First-principles data

BaAu2SiS4 (I222, orthorhombic) by r2SCAN+rVV10 => effective electron mass in the a direction 0.27 m_e, effective electron mass in the b direction 0.38 m_e, electron effective mass along [001] 0.41 m_e
NaCa2Al4(CO3)4(OH)8Cl (P4/nmm, tetragonal) by r2SCAN+rVV10 => m*_DOS (electrons) 0.64 m_e, effective density of states in the conduction band at room temperature 1.3e+19 cm⁻³, energy of the next conduction band above the lowest one 0.26 eV, hole effective mass mp* 6.7 m_e, valence-band density-of-states effective mass 8.8 m_e, effective valence band density of states (300 K) 6.5e+20 cm⁻³
ScHfGe2 (Amm2, orthorhombic) by r2SCAN => plasma frequency 3.44 eV, r.m.s. Fermi speed 5.00 ×10⁵ m/s, ρ·λ 21.3 ×10⁻¹⁶ Ω m², lowest free-carrier plasma energy 2.54 eV, ħω_p (max) 4.48 eV, best-axis ρλ 12.5 ×10⁻¹⁶ Ω m²
YbCuBi (P63mc, hexagonal) by r2SCAN => average interband contribution to Im(ε) in the 800–2500 nm range 16
FrCu3SeS (P3m1, trigonal) by r2SCAN+rVV10 shifted to the HSE06 gap => n∞ 2.23, high-frequency dielectric constant 4.96, optical constant n at 589 nm 2.44, long-wavelength Δn 0.225, birefringence (λ = 589 nm) 0.413, direct absorption onset at α = 1 μm⁻¹ 2.65 eV
CrNi7 (Fm-3m) by r2SCAN => Cr 3d partial density of states at the Fermi level per eV per Cr atom 1.64, Ni 3d partial density of states at the Fermi level per eV per Ni atom 1.12
Fr3RhCl6 (C2/m, monoclinic) by r2SCAN+rVV10 => average volume of francium atoms by Bader partitioning 44.0 Å^3, average volume of rhodium atoms by Bader partitioning 13.2 Å^3, average volume of chlorine atoms by Bader partitioning 32.3 Å^3
HfZrTiRh (Imm2) by r2SCAN => single-crystal elastic constant C11 186 GPa, single-crystal elastic constant C12 110 GPa, single-crystal elastic constant C13 96.2 GPa, single-crystal elastic constant C22 201 GPa, single-crystal elastic constant C23 104 GPa, single-crystal elastic constant C33 194 GPa
Cd2(SeO3)F2 (Pnma, orthorhombic) by r2SCAN => number of 2p electrons per fluorine atom in filled states 5.8, barycentre of the filled part of the F 2p band referenced to the valence band edge Ev -2.87 eV
Y2Ga6Al (P-3m1, trigonal) by r2SCAN => 450 nm reflectance 63 %, 550 nm reflectance 65 %, 633 nm reflectance 63 %, 650 nm reflectance 63 %
BaSrAuGeSi2 (Fmmm) by r2SCAN => plasma frequency 1.60 eV, r.m.s. Fermi speed 4.56 ×10⁵ m/s, ρ·λ 88.6 ×10⁻¹⁶ Ω m², lowest free-carrier plasma energy 1.22 eV, ħω_p (max) 1.85 eV, best-axis ρλ 69.7 ×10⁻¹⁶ Ω m²
LaRhAuGe2 (P4/nmm, tetragonal) by r2SCAN => ρλ along the worst axis 20.2 ×10⁻¹⁶ Ω m²
CrThN2 (P4/mmm, tetragonal) by r2SCAN => magnitude of the Cr spin magnetic moment with spin-orbit coupling 2.09 μ_B
NaICl2 (R-3m, rhombohedral) by r2SCAN+rVV10 shifted to the HSE06 gap => calculated onset energy in excess of the band gap Eg 0.99 eV, direct absorption onset at α = 10 μm⁻¹ 4.40 eV, absorption coefficient at 589 nm from direct transitions 0.00 per μm, η_max of an ideal 0.5 μm thick solar cell (direct transitions only) 4.2 %
Cd4OF6 (P42/nmc, tetragonal) by GW (G0W0@r2SCAN) => calculated electronic band gap 4.60 eV
EuTl3 (P63/mmc, hexagonal) by r2SCAN => net spin moment 0.00 μ_B/atom
BaAu4In (C2/m, monoclinic) by r2SCAN => bare conduction-electron plasma energy Ep 3.79 eV, smallest eigenvalue of the unscreened plasma frequency tensor 3.28 eV, plasmonic FOM (−Re ε/Im ε) at 633 nm 0.77, solar absorptance αs (opaque) 34 %, visible light transmittance of a 10 nm film 32 %, width of the hyperbolic region 0.00 eV
Cs3CdBr6 (Cmc21, orthorhombic) by r2SCAN+rVV10 => average partial charge on cesium by Bader partitioning 0.86 e, average partial charge on cadmium by Bader partitioning 1.01 e, average partial charge on bromine by Bader partitioning -0.60 e
Pb2V5O12 (P2/c, monoclinic) by r2SCAN+U => number of 2p electrons per oxygen atom in filled states 4.8, barycentre of the filled part of the O 2p band referenced to the valence band edge Ev -4.14 eV
Ti2CuB2 (Cmmm) by r2SCAN => L* value 75, redness (a*) -4, b* value 6, C* 7
CoV2O6 (Amm2) by r2SCAN+U => calculated electronic band gap 1.73 eV
C14H10Br2Cu2N4 (C2/c, monoclinic) by r2SCAN => band gap Eg neglecting spin-orbit coupling (r2SCAN) 0.77 eV
Cu3Sn(PO4)4 (Pm, monoclinic) by r2SCAN => m*_DOS (electrons) 6.1 m_e, effective density of states in the conduction band at room temperature 3.8e+20 cm⁻³, energy distance to the next-lowest conduction band with the same spin orientation 0.11 eV, hole effective mass mp* 2.6 m_e, valence-band density-of-states effective mass 4.7 m_e, effective valence band density of states (300 K) 2.6e+20 cm⁻³
Hf4RhPd (Cmmm, orthorhombic) by r2SCAN => plasma frequency 4.39 eV, r.m.s. Fermi speed 4.85 ×10⁵ m/s, ρ·λ 13.0 ×10⁻¹⁶ Ω m², lowest free-carrier plasma energy 4.19 eV, ħω_p (max) 4.53 eV, best-axis ρλ 13.0 ×10⁻¹⁶ Ω m²